DFT results

DFT-r2SCAN run on ZnTi3B4 (Pmmm) finished: mean atoms-in-molecules (AIM) charge on Ti = 1.45 e, mean atoms-in-molecules (AIM) charge on Zn = -0.66 e, mean atoms-in-molecules (AIM) charge on B = -0.92 e